First-principles data

- tetragonal Ga2LaNiPt (space group P4/nmm), (001) facet, terminated by a half-occupied layer of La, with Ga beneath: DFT-r2SCAN work function 2.33 eV
- CuMnFeS4 (space group P4122), (100) surface, ending in 2 S over 2 Fe: DFT-r2SCAN work function 5.66 eV
- tetragonal Fe4Pt (space group I4/m), (110) facet, Fe-terminated, with Fe and Fe beneath: DFT-r2SCAN work function 3.93 eV
- Sc4RuCu2Ga (space group R-3m), (0001) surface, ending in half a plane of Cu over Sc: DFT-r2SCAN work function 3.10 eV
- orthorhombic FeSiZr (space group Pnma), (001) facet, Zr-terminated, with Si beneath: DFT-r2SCAN work function 3.77 eV
- orthorhombic B6Cr2Th (space group Immm), (011) facet, CrB-terminated, with B beneath: DFT-r2SCAN work function 4.44 eV
- tetragonal AlFeGa4 (space group I4/mcm), (110) facet, Ga-terminated, with FeAl beneath: DFT-r2SCAN work function 4.22 eV
- HfTi2Ni4Sb4 (space group I-42m), (101) surface, ending in Sb over Ni: DFT-r2SCAN work function 4.56 eV
- CaPd2Ge2 (space group I4/mmm), (001) surface, ending in Ge over 2 Pd: DFT-r2SCAN work function 4.47 eV
- Ca2Au2Pb (space group P4/mbm), (110) surface, ending in Ca over Au: DFT-r2SCAN work function 3.09 eV
- monoclinic ordered Hf0.75Ti0.25Si (space group Pm), (001) facet, Hf-terminated, with Si beneath: DFT-r2SCAN work function 2.77 eV
- orthorhombic Al2LaPd (space group Cmcm), (010) facet, La-terminated, with 2 Al beneath: DFT-r2SCAN work function 2.15 eV
- orthorhombic Mg4PdSr (space group Pmma), (100) facet, Mg-terminated, with Mg and SrMgPd beneath: DFT-r2SCAN work function 3.32 eV
- hexagonal DyPdZn (space group P-62m), (10-10) facet, DyPdZn-terminated, with Zn beneath: DFT-r2SCAN work function 3.39 eV
- Nb4SnC2P (space group P-6m2), (10-11) surface, ending in Nb over C: DFT-r2SCAN work function 3.52 eV
- tetragonal Bi3O2Sr7 (space group I4/mmm), (103) facet, terminated by a half-occupied layer of Bi, with Sr beneath: r2SCAN+rVV10 work function 2.54 eV
- HoPdIn (space group P-62m), (11-20) surface, ending in In over 2 Ho: DFT-r2SCAN work function 3.45 eV
- hexagonal CrNb3S6 (space group P6_322), (10-11) facet, S-terminated, with Nb, S, S, Nb, S, S, Nb, S and Cr beneath: DFT-r2SCAN work function 4.57 eV
- tetragonal CaPt4Si4Y (space group P4mm), (101) facet, terminated by Ca (out of CaY), with PtSi beneath: DFT-r2SCAN work function 3.29 eV
- tetragonal CoGa5Sm (space group P4/mmm), (100) facet, SmCoGa2-terminated, with 3 Ga beneath: DFT-r2SCAN work function 3.94 eV
- tetragonal BLaMn2Si2 (space group P4/mmm), (001) facet, terminated by a half-occupied layer of La, with Si beneath: DFT-r2SCAN work function 2.12 eV
- orthorhombic CaPd2Sn4Sr (space group Amm2), (001) facet, Ca-terminated, with 2 Sn beneath: DFT-r2SCAN work function 3.04 eV
- tetragonal NiPd2Zn3 (space group P4/mmm), (100) facet, NiPd2-terminated, with 3 Zn beneath: DFT-r2SCAN work function 4.42 eV
- monoclinic NbO12Ti5 (space group C2/m), (11-1) facet, terminated by 3 O, with Ti2Nb beneath: DFT-r2SCAN work function 4.90 eV
- orthorhombic Pt3RhY4 (space group Pmm2), (001) facet, Y-terminated, with Pt and Pt beneath: DFT-r2SCAN work function 2.96 eV
- tetragonal Pd2Si2Tb (space group I4/mmm), (001) facet, Tb-terminated, with Si beneath: DFT-r2SCAN work function 2.86 eV
- orthorhombic LuSn2 (space group Cmcm), (001) facet, LuSn2-terminated, with LuSn2 beneath: DFT-r2SCAN work function 3.93 eV
- rhombohedral Ba4Mn3O12Sc (space group R-3m), (10-11) facet, Ba-terminated, with O beneath: DFT-r2SCAN work function 4.15 eV
- rhombohedral Be17Nb2 (space group R-3m), (10-11) facet, Be-terminated, with 2 Be beneath: DFT-r2SCAN work function 4.83 eV
- cubic Al20Cr2La (space group Fd-3m), (100) facet, terminated by 2 Al, with LaAl4 beneath: DFT-r2SCAN work function 3.91 eV
- cubic SnZnZr6 (space group Pm-3), (211) facet, terminated by 2 Zr, with Zr2ZnSn beneath: DFT-r2SCAN work function 3.64 eV
- MnSnSb2O8 (space group Cmmm), (001) surface, ending in SbO2 over SnO2: DFT-r2SCAN work function 5.95 eV